HSE06 predicts that a near-interface B–H complex (B on the Ge site) in GeO2/Ge(001) (in the germanium, 3.6 Å away from interface 1) (remark: one site in one model; not checked against measurements) has a binding energy (positive if bound) relative to interstitial H 6.3 Å into the Ge (Fermi level at the VBM of Ge) of 1.01 eV, a binding energy (positive if bound) relative to interstitial H 6.3 Å into the Ge (Fermi level at mid-gap of Ge) of 1.01 eV and a binding energy (positive if bound) relative to interstitial H 6.3 Å into the Ge (Fermi level at the CBM of Ge) of 0.54 eV.